Crystal  Symmetry  Theory  Remark  Electron band mass [m_0]
Ni2SnO4  #227  r2SCAN+rVV10  not the ground state  0.33
K2CaSnO4  #10  mBEEF  -  0.39
Mg3VO4  P2/c  r2SCAN+rVV10  -  0.38
LuSc3C2F4  #8  rVV10  doubtful  0.66
Ag2ZnGeS4  #7  HSE  -  0.20
SrTlO6I  #149  DFT-LDA  -  0.41
Ga3AlB3N7  R3m  TASK  -  0.41
AgTlTe  #63  r²SCAN  -  0.13
FrKI2  #166  GGA-PBEsol  -  0.31
Na4BaSb2  #166  GGA-PBEsol  -  0.10
Ca4P2HI  R-3m  r2SCAN+SOC  -  0.60
InGaAl2P3Sb  #8  GGA-PBEsol  -  0.25
Al3BP3N  #25  DFT-LDA  doubtful  0.59
LiRbNa2S2  #99  WC  -  0.31
BeCN2  #119  r²SCAN  -  0.74
BaNb2O6  C2/m  AM05  -  1.01
La2YCuO6  #10  MS-PBEl  doubtful  1.94
Na2PbI4  Cmmm  PBEsol+D3(BJ)  -  0.45
Cs2NaAlBr5F  #107  HSE  -  0.36
InB3N3P  #160  r2SCAN-L  -  0.41
InGa2AlSb4  #111  r²SCAN  -  0.04
Ba3RaPd2O6  #5  r²SCAN  doubtful: the gap is so narrow that the bands may be inverted  0.46
CsYW2O8  #164  SG4  -  1.15
GaAlBAs3  #44  GGA-PBEsol  -  0.33
Zn6S2Te3Se  P1  GGA-PBEsol  -  0.11
BaAu2SnTe4  #23  HSE  -  0.31
HfPbGe2O8  #47  AM05  -  0.20
Sr2MgO2ClBr  #107  r²SCAN  -  0.52
Ba2GaNbO6  #225  DFT-LDA  doubtful  1.48
SrInSnH  #156  GGA-PBEsol  -  0.18
Au3NbSeS2Te  #8  r²SCAN  -  0.27
Pb2CdS3  Immm  GGA-PBEsol  doubtful  0.19